Simulation summary

Crystal  Space group  Functional  Mean atomic volume [Å^3/atom]
Au5Cd4  I4/mmm  DFT (r2SCAN)  19
VTa₂NbC₃  No. 160  DFT (PBEsol)  12
LaZrNbO6  P-31c  DFT (r2SCAN)  14
Al₅N₃As₂  No. 8  MACE-MPA-0 (machine-learned potential)  15